Compound, Space group, Case, Functional, Result
Zr3TiO, Pm-3m, "neutral vacancy on the Ti sublattice (V_Ti), 35 atoms/cell", PBEsol, density of states within about 0.4 eV of the Fermi level 0.945 states/eV per atom
Ti4SbN2S, P-6m2, "neutral vacancy on the N sublattice (V_N), 32 atoms/cell", PBEsol, density of states within about 0.4 eV of the Fermi level 0.593 states/eV per atom
FePt3, P4/mmm, "Zn substituting for Fe, 1 in 8", r2SCAN, density of states within about 0.4 eV of the Fermi level 0.693 states/eV per atom; spin polarisation near the Fermi level -0.52 %; net spin moment of the cell 5.019 μB; largest spin moment on one atom 3.542 μB
TiVWFe9, R3m, -, PBEsol, density of states within about 0.4 eV of the Fermi level 1.399 states/eV per atom; spin polarisation near the Fermi level -18.08 %; largest spin moment on one atom 0.971 μB